α-cristobalite SiO<sub>2</sub>(101) with 4.9 OCH<sub>3</sub> per 100 Å², etch step (*O)3Si(OCH3) + HCl(g) → (*O)2SiCl(OCH3) + *OH (HCl breaking the Si-O back bond), simulation cell of 1.63 nm²
functional: r2SCAN+rVV10
zero-point correction to the activation barrier (from the adsorbed state): 0.07 eV
zero-point correction to the transition-state energy (relative to the separated reactants): 0.12 eV
zero-point correction to the adsorption energy before reaction: 0.05 eV
zero-point correction to the reaction energy (from the separated reactants to the product): 0.12 eV

α-AlF<sub>3</sub>(01-12) with a single AlF<sub>3</sub> ad-unit, ligand transfer F* + GeCl4 → Cl* + GeFCl3, which hands Cl to the added Al atom (originally bonded to 5 F), surface area of 1.92 nm² per cell
functional: r2SCAN+rVV10
zero-point correction to the activation barrier (from the adsorbed state): -0.02 eV
zero-point correction to the transition-state energy (relative to the separated reactants): 0.00 eV
zero-point correction to the adsorption energy before reaction: 0.02 eV

dimerized diamond(100)-(2×1) surface with a full monolayer of H, one per dimer atom, etch step Cl2(g) → 2 Cl (near the surface, with no covalent bond to it), with none of the surface's bonds parted (the first reaction of Cl2 near the C-C dimer bond of (*C)2(*CH)CH), surface area of 1.01 nm² per cell
functional: r2SCAN+rVV10
remark: its electronic state is in doubt
zero-point correction to the activation barrier (from the adsorbed state): -0.02 eV
zero-point correction to the transition-state energy (relative to the separated reactants): -0.01 eV
zero-point correction to the reaction energy (from the separated reactants to the product): -0.01 eV

β-Si<sub>3</sub>N<sub>4</sub>(0001) terminated with 6.0 NH<sub>2</sub> and 6.0 NH groups per nm², reaction N-Zr(NEtMe)3* + N2H4 → N-Zr(NEtMe)2(NHNH2)* + HNEtMe (co-reactant's ligand exchange; following N-H* + Zr(NEtMe)4 → N-Zr(NEtMe)3* + HNEtMe; the grafted Zr is bonded to one NH and one NH2 of the surface), in-plane supercell area of 1.50 nm²
functional: r2SCAN+rVV10
zero-point correction to the activation barrier (from the adsorbed state): -0.15 eV
zero-point correction to the transition-state energy (relative to the separated reactants): -0.11 eV
zero-point correction to the reaction energy (from the separated reactants to the separated products): 0.02 eV